Computed values

We ran SG4 on CdZn4Te5 (space group P3m1) and found that its me* is 0.08 m₀.
We ran r2SCAN on Ca4GeSe5 (space group I4) (remark: doubtful) and found that its me* is 0.45 m₀.
When K2AuF (space group R-3m) is calculated with r²SCAN-L, the me* is 0.51 m₀.
We ran PBEsol on Ba2LaO3F (space group P4/nmm) and found that its me* is 0.76 m₀.
When Rb5CuSb2 (space group R-3m) is calculated with r²SCAN+D3(BJ), the me* is 0.21 m₀.
We ran PBEsol on Ga4AlN5 (space group I-4) and found that its me* is 0.19 m₀.
We ran r2SCAN on CsNaHgSe2 (space group I-4m2) and found that its me* is 0.18 m₀.
We ran r²SCAN+rVV10 on MgY2HfO6 (space group R3) and found that its me* is 0.62 m₀.